According to GGA-PBEsol, TiRuTe (#216) has a mass density of 8.24 g/cm^3 and a decomposition energy (negative if stable) of 52 meV per atom.

According to r²SCAN+rVV10, Be3ZnPo4 (P3m1) has a mass density of 7.27 g/cm^3, a decomposition energy (negative if stable) of 25 meV per atom and an energy of cohesion of 3.02 eV/atom.

At the r2SCAN meta-GGA level, InGe3Te4 (#166) shows a mass density of 6.38 g/cm^3, an energy of cohesion of 2.98 eV/atom and a density of states at the Fermi energy of 0.235 per eV per atom.

At the r2SCAN meta-GGA level, Mg2Zr3N5 (#12) shows a mass density of 5.66 g/cm^3, a decomposition energy (negative if stable) of 10 meV per atom, an energy of cohesion of 6.12 eV/atom and a density of states at the Fermi energy of 0.15 per eV per atom.

At the r²SCAN+rVV10 level, Hg2TeSe (#160) shows a mass density of 7.92 g/cm^3, a decomposition energy (negative if stable) of 28 meV per atom, an energy of cohesion of 1.85 eV/atom and a density of states at the Fermi energy of 0.02 per eV per atom.

According to r2SCAN meta-GGA, KLa2AgTe4 (#14) has a mass density of 5.29 g/cm^3, a decomposition energy (negative if stable) of 17 meV per atom and an energy of cohesion of 4.07 eV/atom.

At the r2SCAN meta-GGA level, ZnS (#160) shows a mass density of 4.13 g/cm^3, a decomposition energy (negative if stable) of -599 meV per atom and an energy of cohesion of 3.19 eV/atom. Experiment gives ZnS (phase not stated) a density of 4.09 g/cm³ (298 K, CVD) and a cohesive energy of 3.18 eV per atom (bulk 3D crystal).

At the r2SCAN meta-GGA level, Hf2ReIr (#38) shows a mass density of 17.02 g/cm^3, a decomposition energy (negative if stable) of 442 meV per atom, an energy of cohesion of 7.21 eV/atom and a density of states at the Fermi energy of 0.85 per eV per atom.

According to r2SCAN meta-GGA, La2Ta2C3 (#12) has a mass density of 9.91 g/cm^3, an energy of cohesion of 7.09 eV/atom and a density of states at the Fermi energy of 0.393 per eV per atom.

At the r²SCAN+rVV10 level, KTlInAlTe4 (#125) shows a mass density of 5.74 g/cm^3, a decomposition energy (negative if stable) of 1 meV per atom and an energy of cohesion of 3.17 eV/atom.

According to r2SCAN meta-GGA, Ag3(SO4)4 (#2) has a mass density of 3.59 g/cm^3, a decomposition energy (negative if stable) of 40 meV per atom and an energy of cohesion of 3.82 eV/atom.

According to r2SCAN meta-GGA, CoRuAu2Al3 (#63) (NM calculation) has a mass density of 10.79 g/cm^3 and an energy of cohesion of 4.59 eV/atom.

According to r2SCAN meta-GGA, Ti16N19 (#25) (NM calculation) has a mass density of 4.38 g/cm^3, an energy of cohesion of 6.45 eV/atom and a density of states at the Fermi energy of 0.353 per eV per atom.

At the r2SCAN meta-GGA level, Mg16Ti15WO48 (#1) (NM calculation) shows a mass density of 4.18 g/cm^3, an energy of cohesion of 6.18 eV/atom and a density of states at the Fermi energy of 0.251 per eV per atom.

According to r²SCAN+rVV10, AlGe2Se (#166) has a mass density of 4.38 g/cm^3 and an energy of cohesion of 4.07 eV/atom.

According to r2SCAN meta-GGA, Ti2W3N5 (Amm2) has a mass density of 12.02 g/cm^3, an energy of cohesion of 6.70 eV/atom and a density of states at the Fermi energy of 0.243 per eV per atom.

At the r2SCAN meta-GGA level, CaSiF6 (#132) shows a mass density of 3.35 g/cm^3, a decomposition energy (negative if stable) of 29 meV per atom and an energy of cohesion of 5.24 eV/atom. As measured, CaSiF6 (phase not stated) has a density of 2.662 g/cm³ (290.7 K).

According to r2SCAN meta-GGA, YPt3Be2 (#191) has a mass density of 12.87 g/cm^3, an energy of cohesion of 5.84 eV/atom and a density of states at the Fermi energy of 0.227 per eV per atom.

According to r2SCAN meta-GGA, Zn2Al2S5 (I-4m2) has a mass density of 2.98 g/cm^3, a decomposition energy (negative if stable) of 103 meV per atom and an energy of cohesion of 3.81 eV/atom.

At the r2SCAN meta-GGA level, Bi2Ti2O7 (#46) shows a mass density of 7.25 g/cm^3, a decomposition energy (negative if stable) of 18 meV per atom and an energy of cohesion of 5.49 eV/atom.

According to r2SCAN meta-GGA, Al2AsP (P-4m2) has a mass density of 3.06 g/cm^3, a decomposition energy (negative if stable) of 7 meV per atom and an energy of cohesion of 4.04 eV/atom.

At the r2SCAN meta-GGA level, GaCr(BO3)2 (#148) shows a mass density of 4.61 g/cm^3, a decomposition energy (negative if stable) of 1 meV per atom and an energy of cohesion of 5.98 eV/atom.

According to r²SCAN+U+rVV10, NiMoO4 (#63) has a mass density of 4.87 g/cm^3 and a decomposition energy (negative if stable) of 35 meV per atom.

At the r2SCAN meta-GGA level, GeS2 (#164) shows a mass density of 3.64 g/cm^3, a decomposition energy (negative if stable) of 140 meV per atom and an energy of cohesion of 3.50 eV/atom. When GeS2 (phase not stated) is measured, the density is 2.94 g/cm³ (287 K) and the cohesive energy is 3.63 eV per atom (heats of formation).

According to r²SCAN+U, Ti2O3 (#70) has a mass density of 4.32 g/cm^3 and a decomposition energy (negative if stable) of 79 meV per atom. Measurements on Ti2O3 (corundum, R-3c) find a density of 4486 kg/m³, or 4.486 g/cm³ (calculated density).

According to r2SCAN meta-GGA, HoBeSi (#129) has a mass density of 6.66 g/cm^3, a decomposition energy (negative if stable) of 188 meV per atom and a density of states at the Fermi energy of 0.40 per eV per atom.

At the r2SCAN meta-GGA level, Ga15RuON15 (#8) shows a mass density of 6.15 g/cm^3, a decomposition energy (negative if stable) of 130 meV per atom and an energy of cohesion of 4.43 eV/atom.

According to r²SCAN+rVV10, Cs2Cd3S4 (Ibam) has a mass density of 4.68 g/cm^3, a decomposition energy (negative if stable) of 20 meV per atom and an energy of cohesion of 3.03 eV/atom.

According to r2SCAN meta-GGA, YBi2Mn3O11 (Pn-3) has a mass density of 7.59 g/cm^3, a decomposition energy (negative if stable) of 14 meV per atom, an energy of cohesion of 4.98 eV/atom and a density of states at the Fermi energy of 0.15 per eV per atom.

According to r²SCAN+U, LiNd5Cu2Ta(SO4)6(TeO3)6 (P1) has a mass density of 5.04 g/cm^3 and a decomposition energy (negative if stable) of 44 meV per atom.

According to r2SCAN meta-GGA, ZrPd2Pt (Cmcm) has a mass density of 12.88 g/cm^3, a decomposition energy (negative if stable) of -22 meV per atom, an energy of cohesion of 5.86 eV/atom and a density of states at the Fermi energy of 0.17 per eV per atom.

At the r2SCAN meta-GGA level, PdCu5Sb3 (#59) shows a mass density of 8.83 g/cm^3, a decomposition energy (negative if stable) of 54 meV per atom, an energy of cohesion of 3.52 eV/atom and a density of states at the Fermi energy of 0.30 per eV per atom.